Calculated properties

ThCr2Si2-type KNi<sub>2</sub>Se<sub>2</sub> by r2SCAN meta-GGA => shortest Ni–Se distance 2.39 Å, shortest K–Se distance 3.37 Å
Ba<sub>2</sub>GaSn [P2<sub>1</sub>/m, monoclinic] by r2SCAN meta-GGA => shortest Ga–Sn distance 2.86 Å, shortest Ba–Ga distance 3.53 Å
Ga<sub>4</sub>NiY [Cmcm, orthorhombic] by r2SCAN meta-GGA => shortest Ni–Ga distance 2.32 Å, shortest Ga–Ga bond length 2.59 Å, shortest Y–Ga distance 2.89 Å
Ba4Cu3SnO9 [Pm-3n] by r2SCAN+U => shortest Cu–O distance 1.92 Å, shortest Sn–O distance 2.07 Å, shortest Ba–O distance 2.82 Å
GaGeLa<sub>2</sub> [P2<sub>1</sub>/m, monoclinic] by r2SCAN meta-GGA => shortest Ga–Ge distance 2.64 Å, shortest La–Ge distance 3.20 Å
Ga<sub>4</sub>LaY [I-4m2, tetragonal] by r2SCAN meta-GGA => shortest Ga–Ga bond length 2.41 Å, shortest Y–Ga distance 3.24 Å, shortest La–Ga distance 3.26 Å
Br<sub>6</sub>CsDySr [P-31c, trigonal] by r2SCAN+rVV10 => shortest Dy–Br distance 2.80 Å, shortest Sr–Br distance 3.03 Å, shortest Cs–Br distance 3.55 Å
AgAlMg<sub>4</sub> [I422, tetragonal] by r2SCAN meta-GGA => shortest Ag–Al distance 2.67 Å, shortest Mg–Ag distance 2.88 Å